DFT results

amorphous ternary oxide containing gallium and zinc in a mole ratio of 5 to 1, O atom (bonded to 3 Ga at 1.83 to 1.92 Å), defect-free, melt-quenched sample 2 / LAK on r2SCAN geometries (remark: such values missed their lab check; a learned potential made the glass) / quadrupole coupling C_Q of ¹⁷O: 5.69 MHz
adsorbed cyclo-C(CHCH₂)CHCHCHCHCH on the (101̄1) surface of ruthenium / optB88-vdW//rev-vdW-DF2 (remark: the same calculation in rev-vdW-DF2 missed its lab check on binding energies) / harmonic free energy of adsorption at 10 Pa (200 °C): -2.29 eV / harmonic free energy of adsorption at 10 Pa (300 °C): -1.97 eV / harmonic free energy of adsorption at 10 Pa (400 °C): -1.65 eV
the gas-phase oxygen transfer PtCl2(CO) + N2O → PtOCl2(CO) + N2 / CCSD(T)//ωB97X-D3(BJ) (remark: the same calculation in ωB97M-V missed its lab check on transition metals' reaction enthalpies; a large T1 diagnostic; strong spin-orbit coupling is left out) / reaction enthalpy at 298 K: -45.2 kJ/mol
reaction H₂O₂ + Sn(OH)₃(OIn(OH)₂(H₂O)) → In(OH)₂(OOH)(H₂O) + Sn(OH)₄ in aqueous solution, in pure water, 1 M undissociated molecules, continuum solvation only / LC-ωPBE-D3(BJ)/SMD//B3LYP-D4 (remark: checked against only a few measurements) / Gibbs energy of reaction at 25 °C: 15.4 kJ/mol
the reaction Ta(CH3OH)(CH3O)N* → Ta(CH3O)N* + CH3OH* on N-terminated ε-TaN(10-11) / rev-vdW-DF2 (remark: the barrier may be far too high, as the path may not begin at the reactant's lowest pose) / Ta-O distance in the transition state (breaking bond): 3.32 Å / magnitude of the transition state's imaginary frequency (rigid slab): 71 cm-1 / net Bader charge on the adsorbate in the transition state: 0.03 e / zero-point correction to the forward barrier: -0.07 eV
a single Ag adatom on bare TiN(100), unreacted with the surface / RPBE (remark: the same calculation in r2SCAN+rVV10 missed its lab check) / binding energy against the free atom (positive if bound): 0.96 eV
amorphous Ta₂O₅ surface bearing 4.7 OH groups per nm², reaction O-H* + MoCl5 → O-MoCl4* + HCl at a full inhibitor layer of (dimethylamino)trimethylsilane (bound by SiMe3(NMe2) + H* → SiC3H9* + C2H7N; 3.9 per nm²), less one molecule per cell,, lateral cell area: 1.27 nm² / r2SCAN+rVV10 (remark: not checked against measurements; a product has no bond to the surface, and might desorb; a surface atom is drawn up, over an unknown barrier; one patch of a glass that a learned potential made; the slab has a lower form) / reaction energy (from the separated reactants to the separated products): 0.96 eV
clean silicon (001) surface with a 2×1 reconstruction, reaction SiHCl3(g) → SiCl3* + H* (dissociative adsorption) at neighbouring atoms of two dimers in one row (bare Ge and bare Ge), 2.36 nm² slab cell / r2SCAN+rVV10 / Si-Ge distance at the transition state (a bond that the reaction forms): 2.66 Å / H-Ge distance at the transition state (a bond that the reaction forms): 1.92 Å / Si-H distance at the transition state (a bond that the reaction breaks): 1.63 Å / lower bound on the transition state's imaginary frequency: 59 cm-1
pair of neutral B and Sc atoms in vacuum, state: lowest found, energy reference: free atoms / scalar-relativistic PBE0 (remark: not checked against measurements) / interaction energy (0.8 Å apart): 59.82 eV / interaction energy (0.9 Å apart): 34.31 eV / interaction energy (1 Å apart): 19.82 eV / interaction energy (1.1 Å apart): 11.69 eV / interaction energy (1.2 Å apart): 7.042 eV / interaction energy (1.3 Å apart): 4.172 eV
bond-breaking step HCOOH* → COOH* + H* on chlorine-precovered molybdenum (110), 8.9 Cl nm⁻², simulation cell of 1.12 nm² in the surface plane / rev-vdW-DF2 (remark: not checked against measurements; the layer rearranges into a higher form than its reference, and a lower one may exist) / reaction energy (each species adsorbed separately): 0.14 eV
red copper oxide (space group Pn3̄m, no. 224), Ti substitutional on Cu / r2SCAN / distance from the Ti atom to its nearest neighbour, O (charge +2): 1.88 Å / displacement of the Ti atom from the lattice site (charge +2): 1.09 Å
ligand redistribution GeH₄(g) + SiH₃N(CH₃)₂(g) → GeH₃N(CH₃)₂(g) + SiH₄(g) / ωB97X-D3(BJ) / Ge-N distance (new bond in the first product): 1.84 Å / Ge-N Mayer bond order (new bond in the first product): 1.00 / Hirshfeld charge on the Ge in the first product: 0.33 e / Si-H distance (new bond in the second product): 1.48 Å / Si-H Mayer bond order (new bond in the second product): 0.96 / Hirshfeld charge on the Si in the second product: 0.29 e
Au2InGa2 (space group P63/mmc), r2SCAN structure / PBEsol + Boltzmann transport with a constant relaxation time (remark: the same calculation in r2SCAN missed its lab check on Hall coefficients for a constant mean free path) / ordinary weak-field Hall coefficient at 295 K (negative if electron-like) (field along a): 0.005 ×10⁻¹⁰ m³/C / ordinary weak-field Hall coefficient at 295 K (negative if electron-like) (field along c): 1.70 ×10⁻¹⁰ m³/C / ordinary weak-field Hall coefficient at 295 K (negative if electron-like) (averaged over directions): 0.569 ×10⁻¹⁰ m³/C
the gas-phase dissociative electron attachment e⁻ + P(tBu)Cl2 → P(tBu)Cl + Cl⁻ / PBE0-D3(BJ)//ωB97X-D3(BJ) (remark: not checked against measurements) / thermochemical threshold energy at 0 K: -0.06 eV
Al(C₂H₅)I₂ adsorbed on Al₃Sc(111) exposing both Al and Sc atoms / optB88-vdW//rev-vdW-DF2 (remark: the same calculation in rev-vdW-DF2 missed its lab check; some starts fell apart, so it may be short-lived) / adsorption energy (negative if bound): -2.39 eV / formation energy (against Al(s), CH4(g), HI(g) and H2(g)): -3.15 eV
Ru_3/TiC(100) (clean surface), most stable isomer not lying flat on the surface / r2SCAN+rVV10 / shortest Ru-Ru distance within the cluster: 2.44 Å / shortest distance to a surface C atom: 1.98 Å / net Bader charge on the cluster: 0.20 e / net Hirshfeld spin moment on the cluster: 3.0 μB / adhesion energy against the free cluster frozen in this shape (positive if bound): 6.01 eV